crystal & space group & theory & result \\
\hline
CaAgScS3 & #11 & r2SCAN & distance to the next valence band 0.66 eV \\
FeCuZn4 & #65 & r2SCAN & site moments (Fe) 2.61 μB \\
ordered K0.4Na0.6H & #12 & HSE06 & computed band gap 4.3 eV \\
LaAgIn2 & #63 & r2SCAN & states at the Fermi level per eV per atom of its element (La 5d) 0.95; states at the Fermi level per eV per atom of its element (La 4f) 0.079; states at the Fermi level per eV per atom of its element (Ag 4d) 0.085; states at the Fermi level per eV per atom of its element (In 5s) 0.062; states at the Fermi level per eV per atom of its element (In 5p) 0.36 \\
Sr2AlSi & #11 & r2SCAN & plasma frequency 2.08 eV; rms Fermi velocity 3.06 ×10⁵ m/s; resistivity times mean free path 37.6 ×10⁻¹⁶ Ω m²; lowest plasma frequency 1.35 eV; highest plasma frequency 2.41 eV; resistivity times mean free path along best axis 29.5 ×10⁻¹⁶ Ω m² \\
Hf2MoB6 & #191 & r2SCAN & states at Fermi level with spin-orbit coupling 0.28 per eV per atom \\
MgZrRuIr & #216 & r2SCAN & colour CIELAB (L*) 71; colour CIELAB (a*) 17; colour CIELAB (b*) -2; colour CIELAB (C*) 17 \\
Ti2TaNb2B6 & #65 & r2SCAN & interband ε2 (3 eV) 16; interband ε2 (5 eV) 12 \\